Computed values

At the DFT (LDA) level, monoclinic CsRb2Ir3S6 (cesium rubidium iridium sulfide) in Cm, no. 8 shows a computed band gap of 1.2 eV.

At the TM level, 2H-vanadium(IV) telluride in P63/mmc, no. 194 (using the MoTe2 cell parameters) shows a magnetic moment per atom of 0.3 Bohr magnetons per atom.

According to DFT-r2SCAN, hexagonal Hf4AlPC2 in P-6m2, no. 187 has a formation energy per atom of -1.0 eV atom⁻¹.

According to r2SCAN+D3(BJ)-ATM, monoclinic Na2SnCl5F in Cm, no. 8 has an ε(0) of 6.

At the DFT-PBEsol level, orthorhombic Y4AgAu3Te2 (yttrium silver gold telluride) in Imm2, no. 44 shows an average volume per atom of 26 Å³/atom.

At the DFT-HSE06 level, orthorhombic intermetallic TiAg2Au in Fmmm, no. 69 shows a N(E) within ~0.4 eV of EF of 0.392 states/eV per atom, a DOS spin polarization near EF of 18.02 % and a highest spin moment of any atom of 1.429 μB.

At the DFT-HSE06 level, orthorhombic Ti2Mo2C3N in Cmmm, no. 65 shows a formation energy per atom of -0.6 eV atom⁻¹.

According to DFT-PBEsol, RbMg2BO3Br2 in R32 has a me* of 0.44 m0.

According to DFT-r2SCAN, trigonal Nb2WTiC4 (niobium tungsten titanium carbide) in P3m1, no. 156 has a mass density of 8.735 g/cm^3, an average distance from each atom to its closest neighbor of 2.211 Å, an a-axis length of 3.010 Å, a c lattice constant of 11.28 Å and an average distance from the Ti site to its 6 nearest neighbors of 2.225 Å.

According to r2SCAN+rVV10, tetragonal ordered Cs0.5Na0.5MgAs in P4mm, no. 99 has a computed band gap of 1.1 eV.

According to DFT (LDA), monoclinic Hf3S5Se in Cm, no. 8 has a harmonic average of the effective mass of holes over crystal directions of 0.305 m0.

At the DFT-HSE06 level, rhombohedral intermetallic Au3InSnBi in R3, no. 146 (applied [11-20]–[1-100] shear of +1.8%) shows a computed band gap of 0.0 eV.